Crystal  Space group  Theory  Calculated band-gap energy [eV]
AuK3O2  Ibam  DFT-HSE06  3.41